First-principles data

HSE06 hybrid DFT run on α-gallium mononitride, complex formed by scandium at the gallium position and lithium at the gallium position (ScGa–LiGa), charge 0, spin 1, about Cs symmetry, nucleus: Ga with 4 N at 1.89 to 1.97 Å, 3.29 Å from the atom with the most spin, mean of 2 alike finished: nuclear quadrupole coupling constant (NQCC) of gallium-69 = -14.6 MHz, asymmetry of the EFG tensor = 0.52, spin-up minus spin-down electron count in the atom's Voronoi cell = -0.001 electrons, PAW-sphere s spin population of the atom = -0.001 electrons, N_p↑ − N_p↓ in the atom's PAW sphere = -0.001 electrons, atomic d spin population ρ_d (PAW sphere) = 0.001 electrons
DD-PBE0 on HSE06 geometries run on beta-gallium sesquioxide, complex formed by zinc at the gallium position and titanium at the gallium position (ZnGa–TiGa), charge +1, spin 1/2, on the Ga site with 4 O at a mean 1.84 Å and the Ga site with 6 O at a mean 2.00 Å, about C1 symmetry, nucleus: Ga with 4 O at 1.82 to 1.87 Å, 3.24 Å from the atom with the most spin (remark: the sign means little, as η is near 1) finished: nuclear quadrupole coupling constant (NQCC) of gallium-69 = 18.5 MHz